Computed values

HfSn2O6 (P-31m), +2.4% strain along the [0001] axis, no transverse cell relaxation by DFT (LDA) => frequency of the lowest Γ-point optical mode (negative values denote imaginary frequencies) 88.13 cm⁻¹
Sr2Sn4Te5S (C2/m) by DFT-r2SCAN => frequency of the lowest Γ-point optical mode (negative values denote imaginary frequencies) -79.03 cm⁻¹
Ni3InC (Pm-3m) by DFT-PBEsol => frequency of the lowest Γ-point optical mode (negative values denote imaginary frequencies) 138.6 cm⁻¹
SnCGeSi5 (Pmm2), +6.75% shear strain between [001] and [010] by DFT-r2SCAN => frequency of the lowest Γ-point optical mode (negative values denote imaginary frequencies) 76.21 cm⁻¹
Ba2Au (P-3m1) by vdW-DF2 => frequency of the lowest Γ-point optical mode (negative values denote imaginary frequencies) 58.00 cm⁻¹
Co2NiSi3P6 (C2), (010)-plane biaxial strain: -2.4% by SevenNet-0 (machine-learned potential) (remark: doubtful: it relaxed to a cell whose proportions differ from the given one's by over 8%) => frequency of the lowest Γ-point optical mode (negative values denote imaginary frequencies) -55.82 cm⁻¹
LaHgBiO (P4/nmm) by DFT-r2SCAN => frequency of the lowest Γ-point optical mode (negative values denote imaginary frequencies) 28.28 cm⁻¹
Cu2GeS2Se (Imm2), +1% biaxial strain parallel to (001), zero out-of-plane strain by DFT-r2SCAN => frequency of the lowest Γ-point optical mode (negative values denote imaginary frequencies) 68.87 cm⁻¹
costibite CoSbS (Pmn21) by DFT-r2SCAN => frequency of the lowest Γ-point optical mode (negative values denote imaginary frequencies) 120.7 cm⁻¹
CaAuZn2Ge (I4mm) by HSE12s => frequency of the lowest Γ-point optical mode (negative values denote imaginary frequencies) 73.98 cm⁻¹
Sc8Zr2ZnHg (I4/mmm) by PET-OMAD-S (machine-learned potential) => frequency of the lowest Γ-point optical mode (negative values denote imaginary frequencies) 59.93 cm⁻¹
In3P2Sb (P3m1) by DFT-r2SCAN => frequency of the lowest Γ-point optical mode (negative values denote imaginary frequencies) 36.96 cm⁻¹, average lattice thermal conductivity at 300 K 14.43 W/mK, lattice contribution to the thermal conductivity normal to the c axis at 300 K 15.67 W/mK, lattice thermal conductivity parallel to c (300 K) 11.94 W/mK, directionally averaged lattice thermal conductivity at 300 K without isotope scattering 14.49 W/mK